DFT results

[LDA] α-alane (AlH3), -2.4% equibiaxial strain in (0001): lowest optical phonon frequency at Γ (imaginary shown as negative) = 269.1 cm-1
[rigid-ion Morse (force field)] alpha-Al2O3: lowest optical phonon frequency at Γ (imaginary shown as negative) = 257.0 cm-1
[PET-OMat-S (machine-learned potential)] CuRuMoNi [No. 216]: lowest optical phonon frequency at Γ (imaginary shown as negative) = 166.9 cm-1
[MACE-MPA-0 (machine-learned potential)] Ga2S3 [No. 167]: lowest optical phonon frequency at Γ (imaginary shown as negative) = 57.25 cm-1
[PET-OMAD-S (machine-learned potential)] Ta2ZnSn [No. 47]: lowest optical phonon frequency at Γ (imaginary shown as negative) = 13.86 cm-1
[PET-MAD-S 1.6 (machine-learned potential)] Sn9Si7 [Pm]: lowest optical phonon frequency at Γ (imaginary shown as negative) = 32.99 cm-1
[MACE-MPA-0 (machine-learned potential)] Ru4Co3Ni [No. 123]: lowest optical phonon frequency at Γ (imaginary shown as negative) = 104.6 cm-1
[PBEsol] Zn2STe [P-4m2]: lowest optical phonon frequency at Γ (imaginary shown as negative) = 67.39 cm-1